ordered BaI1.25Cl0.75 in #6 / DFT-r2SCAN / volume: 38.6 A^3/atom